{"formula": "4H-Si", "sg": "P63/mmc, No. 194", "xc": "LAK", "calculated smallest direct gap [eV]": 1.970, "experimental value": "Si (phase not stated): smallest direct gap = 3.4 eV (4.2 K, at Γ point)"}